bare Rh(111), band of the antisymmetric Rh-O stretch of O bonded to three Rh (4 modes per cell) at the reacting site after the step O2 → O* + O* (O2 dissociates at its O-O bond), 1.0 nm² cell by r2SCAN+rVV10 (remark: such values missed their lab check in r2SCAN+rVV10; the product may have lower forms) -> harmonic vibrational frequency (intensity-weighted average) 395 cm^-1
bare monoclinic ZrO2(-111), Co atom (in C12H10Co2O6; bonded to 4 C and Co, and to O of the surface) of reacted dicobalt hexacarbonyl tert-butylacetylene (rearranged), coverage 0.75 per nm² by r2SCAN on r2SCAN+rVV10 geometries (remark: other products may be lower) -> atoms-in-molecules (AIM) charge on Co in the ground state 0.76 e, Q_Bader of Co (final state, incl. core-hole charge) 0.57 e, adsorbate Bader electron gain in the core-hole state (overstates charge transfer) 0.22
amorphous In-Zn oxide (In:Zn = 2:1), O atom (neighbours In at 2.07 Å (which has 5 O), In at 2.13 Å (5 O), In at 2.17 Å (5 O), In at 2.42 Å (6 O); 3.99 Å from the defect) at an O vacancy (charge +2; the missing O was bonded to 2 In and 1 Zn; nearest metals Zn at 1.5 Å, In at 2.1 Å, Zn at 2.7 Å, In at 2.9 Å and Zn at 3.1 Å), 1 eV broadening, energy scale calibrated to ZnO's measured peak by r2SCAN with half a core hole (remark: such values missed their lab check; a learned potential made the glass) -> rising-edge energy at 0.25 Mb in the O K-edge absorption spectrum 530.98 eV, O K-edge absorption centroid position in the 528–548 eV window 538.50 eV, O K-edge NEXAFS peak position (1st of 2) 532.4 eV, energy of the 2nd of 2 maxima in the oxygen K-edge X-ray absorption spectrum 537.1 eV
tetragonal (P42/nmc) Hf0.5Zr0.5O2 with C on 1.56% of the anion sites and compensating vacancies on 1.56% of the O sites, stress-free, one quasi-random Hf16Zr16CO62 cell by r2SCAN+rVV10 (remark: the cell is held, and may deform if free) -> average Born effective charge of Hf 5.29 e, average Born effective charge of Zr 5.34 e, average Born effective charge of O -2.69 e, average Born effective charge of C -3.45 e